[RPBE//rev-vdW-DF2] reaction Ru(dmbd)(CO)3* → Ru(CO)3* + dmbd* on Ru(0001) precovered with 10.1 H per nm², 1.59 nm² cell, dmbd: 2,3-dimethylbutadiene (remark: a ligand is bound by another atom than usual; the search may have missed a lower arrangement of the layer; a lower path may have been missed; only an estimate, as no saddle converged): activation barrier from the adsorbed reactant = 0.35 eV
[optB88-vdW//rev-vdW-DF2] the reaction Si3H8* → SiH3SiH2SiH2* + H* on Ni/Si-terminated NiSi(111) precovered with 1.9 Me-amd per nm², 1.54 nm² cell, Me-amd: N,N'-dimethylacetamidinate (remark: the same calculation in rev-vdW-DF2 missed its lab check on clean surfaces' barriers; the layer rearranges into a higher form than its reference, and a lower one may exist; an adsorbed state may be short-lived; it may split as it lands; the search may have missed a lower arrangement of the layer; the saddle is mainly another motion than the bond's breaking; a reactant or product has no intact minimum): activation barrier from the adsorbed reactant = 0.37 eV
[r2SCAN] cubic Y2O3, nearest-neighbor Ge_Y–Al_Y pair, charge +1, on the Y site with 6 O at 2.28 Å and the Y site with 6 O at 2.25 to 2.33 Å, atom: Al with 5 O at 1.84 to 2.05 Å, part of the defect: Bader charge of Al (ground state) = 2.50 e
[r2SCAN] iodine-doped R3m InGaZnO4 with a dopant concentration of 1.4×10²¹ cm⁻³ (2.78% of the oxygen sites), Ga and Zn each in their own layers, supercell of neutral dopants, dopant site with 1 Ga and 3 Zn nearest neighbors, lattice constants from undoped r2SCAN, SOC not included (remark: not checked against measurements): Fermi level above the conduction band edge = 1.338 eV
[r²SCAN molecular dynamics] low-quartz SiO2(0001) with 2.8 HCl per nm² in addition to 9.7 geminal silanols per nm², one impact of a neutral 25 eV Ar atom, incident along the normal, on a line that passes 1.88 Å from Cl 2.1 Å above the top and 0.48 Å from H 0.6 Å above the top, slab at 0 K (remark: the total energy wasn't well conserved; one trajectory, not a mean): greatest recoil energy of any of the slab's Si atoms = 1.44 eV, greatest recoil energy of any of the slab's O atoms = 7.50 eV, greatest recoil energy of any of the slab's H atoms = 0.75 eV, greatest recoil energy of any of the slab's Cl atoms = 2.37 eV
[HSE06] corundum (Al2O3), nearest-neighbor Zr_Al–La_Al pair, q = 0, S = 1/2, approximately C3 symmetry: net spin on all the Al atoms = 0.02 electrons, net spin on all the La atoms = 0.09 electrons, net spin on all the O atoms = 0.28 electrons, net spin on all the Zr atoms = 0.62 electrons
[LDA] tetragonal (P42/nmc) ZrO2 with Ce on 12.5% of the cation sites, with the dopants filling adjacent cation planes in turn, normal to the polar phase's a axis, stress-free, Zr28Ce4O64 cell (remark: not checked against measurements): mean optical permittivity = 5.90
[r²SCAN+rVV10] short-circuited Mo(110)/Pca2_1-ZrO2(001)/Mo(110) heterostructure, 8 cation planes thick, bcc Mo strained to fit the film, abrupt single-domain model, polarization counted from cubic fluorite, with 1 O removed for each outermost cation at its top interface, polarized away from the top interface, planes counted from the interface that the polarization points away from (remark: not checked against measurements): density of states at the Fermi level in cation plane 7 = 0.0068 per eV per cation, density of states at the Fermi level in cation plane 8 = 0.14 per eV per cation
[r²SCAN on r²SCAN+rVV10 geometries] hydroxyl-covered wurtzite-type ZnO(0001) bearing 5.6 bridge-bonded OH groups per square nanometer, F atom (bonded to Si; one of 4 alike) of intact adsorbed SiF4, coverage = 0.92/nm2 (remark: the slab has an unscreened polarization field; a bond of the surface opens): Bader charge of F (ground state) = -0.84 e, Bader charge of F (with the core hole, counting its charge) = 0.01 e, adsorbate's gain of Bader electrons with the core hole (which overstates the charge transfer) = 0.14, range of the initial-state F 1s shifts over the like atoms (highest less lowest) = 0.20 eV
[r2SCAN] amorphous In-Ga-Zn oxide (In:Ga:Zn = 2:1:2), O vacancy holding one H (charge 0; as H on metal; the missing O was bonded to 2 In and 1 Ga; nearest metals Ga at 1.6 Å, In at 1.7 Å, Ga at 3.3 Å, In at 3.4 Å and Zn at 3.5 Å) (remark: not checked against measurements; a learned potential made the glass; it may ionize in a larger cell; this form is never the stable one in HSE06): standard deviation of the whole ESR pattern from In, Ga and H hyperfine splittings = 633.4 mT, standard deviation of the whole ESR pattern from In, Ga and H hyperfine splittings (without the nucleus that adds most) = 14.3 mT, participation ratio of the spin (as a share of a cell of about 160 atoms) = 0.031
[r²SCAN+rVV10 on r²SCAN geometries] extra Mg atom in H-free amorphous silicon oxycarbide with 9% C, charge state +2, EF at midgap, averaged over the lowest-energy site of each cell (remark: not checked against measurements; the glass is a bond-switching model): solution energy (against bulk Mg) = -0.11 eV, solution energy (against a free Mg atom) = -1.93 eV
[rev-vdW-DF2] Ti(CH3)Cl3 adsorbed on the CH3-precovered Al-terminated Al3Ti(110) surface (7.1 CH3/nm²), slab cell with a surface area of 1.4 nm² (remark: this method missed its lab check on clean surfaces; an adsorbed state may be short-lived; the layer has a lower arrangement that the search missed; the search may have missed a lower arrangement of the layer; the layer is metastable; it binds differently on the clean surface): change in adsorption energy from the clean surface (positive if weaker) = 1.89 eV
[r²SCAN-D4/SMD//B3LYP-D4] aqueous cleavage of the Ti-N bond of Ti(OH)3-NHTi(OH)3 (a cluster model of the oxidised surface of a nitride of Ti) by water (helped by NH3), explicit solvation by 3 extra waters, 1 molar etchant, hydrolytic mechanism (remark: this method missed its lab check; the metal has fewer neighbors than in many solids, so may react far more easily than its film; the metal may hold too few waters; ωB97M-V's barriers on metals are below measured ones; forms with a further bridge, which can be much lower, were left out): Gibbs energy barrier at 25 °C (largest rise from the reactants or any minimum reached first) = 11.7 kJ/mol, log10 of the Eyring rate per bond in s⁻¹ (25 °C, 1 mol/L of etchant) = 10.7
[r2SCAN] amorphous In-Zn oxide (In:Zn = 1:3), O atom (bonded to 2 In and 2 Zn; 3.90 Å from the defect) (the lower in shift of 2 such) at an O vacancy with one H 4.1 Å away (charge -1; as H on metal; the missing O was bonded to 1 In and 3 Zn; the metals nearest to the vacant site are In at 1.4 Å, Zn at 1.8 Å, Zn at 2.1 Å, Zn at 2.7 Å and Zn at 3.3 Å) (remark: not checked against measurements; a learned potential made the glass; it may ionize in a larger cell; metals trap two of the electrons, and in HSE06 such forms are almost never as stable as charge +1; without the cell's charged background, about 0.2 eV higher per unit of positive charge; with the core hole its sign may differ): initial-state O 1s binding-energy shift (relative to its element's mean in the defect-free film) = -0.04 eV, initial-state O 1s binding-energy shift (relative to the same atom without the defect) = 0.08 eV
[r²SCAN+rVV10] Pt_4 on TiN(111):NH, with NH in all sites of the next N layer (remark: an idealized termination; this method missed its lab check; reactions weren't searched for, so a lower one may exist): energy of a form that breaks surface bonds, relative to the lowest intact form = -1.34 eV
[PBEsol] diffusion of the pair of substitutional S and a vacancy on Cu sites along the coincidence interface of Al-terminated θ-CuAl2(001) with TiN(001), matched at 1:4 surface cells, rotated by 0°, TiN strained by 0.3% and 0.3% (remark: the same calculation in r2SCAN missed its lab check; an idealized interface; a path might leave an antisite behind; a lower path may exist): migration barrier (along [010]) = 1.80 eV, migration barrier (along [-100]) = 1.80 eV
[r2SCAN] OH-terminated a-InGaZnO4, reconstructed, then dosed with HF at 3.4 nm⁻², recoil ejection of ZnF from the surface, collective kick of the ZnF unit (shared ligands in) along the surface normal, outward, 3 Zn–O and 1 F–Zn bonds to the surface, Zn at −1.29 Å relative to the highest atom, 1.16 nm² cell, 0 K (remark: a learned potential made the glass): mean length of its Zn-O bonds to the surface (before the kick) = 1.95 Å, length of its F-Zn bond to the surface (before the kick) = 2.14 Å, Zn-F bond length within the group (before the kick) = 1.94 Å, total Bader charge of the group (before the kick) = 0.57 e, Bader charge of the kicked Zn (before the kick) = 1.34 e, mean Bader charge of the O bonded to it (before the kick) = -1.30 e
[r²SCAN on r²SCAN+rVV10 geometries] SnO2(110) (rutile), hydroxylated, with 4.7 terminal OH/nm² and 4.7 bridging OH/nm², surface O atom (bonded to 2 Sn, and to Ga of the adsorbate; 0.7 Å below the adsorbate-free surface's top heavy atom; one of 2 alike) beside the adsorbed product of the step O-H* + O-GaEt2* → (O)2GaEt* + C2H6 (earlier: GaEt3 binds at O-H and loses Et as C2H6), coverage = 0.78/nm2 (remark: the product may have lower forms): Bader charge of O (ground state) = -1.27 e, Bader charge of O (with the core hole, counting its charge) = -0.79 e, range of the initial-state O 1s shifts over the like atoms (highest less lowest) = 0.06 eV
[r²SCAN+rVV10//rev-vdW-DF2] reaction SiH2I2* → SiH2I* + I* on Si-terminated CoSi2(111) precovered with 1.3 iPr-amd per nm², 1.49 nm² cell, iPr-amd: N,N'-diisopropylacetamidinate (remark: not checked against measurements): reaction energy (each species adsorbed separately) = -1.78 eV
[r²SCAN+rVV10] hexafluorobutadiene adsorbed on GaN(0001), with NH2 on three in four of the top Ga atoms and NH3 on the rest, coverage 0.95 × 10¹⁴ cm⁻², molecular state (remark: the slab has an unscreened polarization field; at best metastable, as a reacted form is lower in r2SCAN+rVV10): deformation energy of the surface = 0.01 eV, deformation energy of the adsorbate = 0.06 eV, interaction energy of the deformed adsorbate and surface = -0.59 eV, nonlocal dispersion term of the adsorption energy = -0.35 eV
[HSE06 on r²SCAN geometries] amorphous indium gallium zinc oxide with an atomic ratio of In:Ga:Zn = 3:1:1, O atom (bonded to 3 In; 3.75 Å from the defect) at an O vacancy (charge 0; the missing O was bonded to 4 In; nearest metals In at 1.8 Å, In at 2.1 Å, In at 2.4 Å, In at 2.6 Å and In at 3.8 Å) (remark: such values missed their lab check; a learned potential made the glass): quadrupole coupling C_Q of ¹⁷O = 5.64 MHz
[rev-vdW-DF2//r²SCAN+rVV10] β-Si3N4(10-10) with 4.5 NH2 and 4.5 NH per nm², after replacing 4.5 NH2 per nm² by Br, reaction NH2(surface) + 1/2 Br2(g) → Br(surface) + 1/2 N2(g) + H2(g), 1.32 nm² cell (remark: not checked against measurements): mean reaction energy (from zero up to this coverage) = 0.38 eV
[PBEsol on HSE06 geometries] HfO2 (Pca21), Ta on Hf's site, charge 0, spin 1/2, about C1 symmetry, nucleus: Ta with 7 O at 2.02 to 2.25 Å, part of the defect and with the most spin (remark: the electron may be partly the host's own): net spin on the atom (in its Voronoi cell) = 0.598 electrons
[r2SCAN] hexagonal GaN (P63mc) with As substituting for 2.78% of the N atoms (1.2×10²¹ cm⁻³), periodic dopants in charge state q = 0, undoped lattice parameters from r2SCAN, w/o SOC (remark: not checked against measurements): shift of the conduction band edge on doping (aligned at the host's cores) = 0.063 eV, spectral weight kept by the conduction band edge = 95 %, share of the conduction band edge on As = 0.9 %
[rev-vdW-DF2 + harmonic transition-state theory] inward diffusion of N at the Si/Ti-terminated TiSi(210) surface, axes b < c < a, the most weakly bound atom of an adsorbed layer of 10.3 N atoms/nm² (10 per cell), with the others left on the surface, from its most stable site up to 2.15 Å deep to that 2.15 to 4.3 Å deep (remark: not checked against measurements; the layer reconstructs the surface, and other reconstructions may be lower): log10 of the rate constant in s⁻¹ (200 °C) = -6.3, log10 of the rate constant in s⁻¹ (300 °C) = -2.9, log10 of the rate constant in s⁻¹ (400 °C) = -0.5
[rev-vdW-DF2] CH4 on clean TaC(100), coverage 0.78 × 10¹⁴ cm⁻², molecular state (remark: the same calculation in r2SCAN+rVV10 missed its lab check): adsorption energy (negative if bound) = -0.17 eV
[PBEsol on HSE06 geometries] 4H-SiC, nearest-neighbor v_C–S_C pair, 4H polytype, charge +1, spin 1/2, on the hexagonal site of C and the quasi-cubic site of C, about Cs symmetry, nucleus: S with 4 Si at 2.15 to 2.44 Å, part of the defect, 3.48 Å from the atom with the most spin: quadrupole coupling eQVzz/h of ³³S = 7.26 MHz, net spin on the atom (in its Voronoi cell) = 0.002 electrons
[transition-state theory with Eckart tunneling on ωB97M-V//ωB97X-D3(BJ)] SnCl4 + GeH3 → SnCl3 + GeH3Cl (abstraction, gas phase): log10 of the reaction probability per collision (100 °C, high-pressure limit) = -5.2, log10 of the reaction probability per collision (200 °C, high-pressure limit) = -4.7, log10 of the reaction probability per collision (300 °C, high-pressure limit) = -4.3, log10 of the reaction probability per collision (400 °C, high-pressure limit) = -4.1
[r2SCAN] amorphous indium gallium zinc oxide with an atomic ratio of In:Ga:Zn = 3:2:1, H atom (neighbours In at 1.86 Å (which has 3 O), In at 1.88 Å (5 O); nearest O at 2.56 and 2.66 Å) at an O vacancy with one H 2.3 Å away (charge -1; as H on metal; the missing O was bonded to 2 In and 2 Ga; the metals nearest to the vacant site are In at 1.8 Å, Ga at 2.2 Å, In at 2.4 Å, Ga at 2.4 Å and In at 2.8 Å) (remark: such values missed their lab check, which had only other elements; a learned potential made the glass; metals trap two of the electrons, and in HSE06 such forms are almost never as stable as charge +1): quadrupole coupling C_Q of ²H = 0.052 MHz, field-gradient asymmetry η = 0.55
[rev-vdW-DF2] surface reaction CCOH_ads → CCO_ads + H_ads on RuAl(110), Al/Ru termination (remark: this method missed its lab check): activation barrier from the adsorbed reactant = 0.87 eV
[r²SCAN+rVV10] initially bare Ge(100), with buckled dimers (p(2×2)), after adsorbing 0.8 S per nm², 1.28 nm² cell (remark: from a provisional projection): mean S-Ge ICOHP (added S bonded to 2 Ge) = -5.17 eV, mean S-Ge bond order ICOBI (added S bonded to 2 Ge) = 0.91
[r2SCAN] amorphous indium gallium zinc oxide with an atomic ratio of In:Ga:Zn = 10:1:1, O atom (bonded to 3 In; 3.86 Å from the defect) at interstitial H (charge -1; as a hydroxyl; nearest metals Ga at 2.5 Å, In at 2.7 Å, In at 2.9 Å, In at 2.9 Å and In at 2.9 Å) (remark: such values missed their lab check; a learned potential made the glass; metals trap two of the electrons, and in HSE06 such forms are almost never as stable as charge +1; the sign means little, as η is near 1): quadrupole coupling C_Q of ¹⁷O = 2.88 MHz, field-gradient asymmetry η = 0.95